First-principles data

Within r²SCAN, crawfordite (Na3SrCO7P) is found to have a max. longitudinal piezo coefficient e of 0.46 C m⁻², an absolute hydrostatic piezoelectric constant dh of 3.1 pC/N, a piezoelectric voltage constant g33 maximized over crystal orientation of 150 mV m/N and a maximum e31,f of a clamped film of 0.80 C m⁻².

enargite-type copper thiophosphate was studied in r²SCAN, where its max. longitudinal piezo coefficient e equals 0.23 C m⁻², its largest longitudinal piezoelectric modulus d equals 1.9 pC/N, its maximum shear piezoelectric response d_shear equals 2.5 pC/N, its absolute hydrostatic piezoelectric constant dh equals 0.1 pC/N, its piezoelectric voltage constant g33 maximized over crystal orientation equals 20.5 mV m/N and its largest squared thickness coupling factor equals 0.3 %.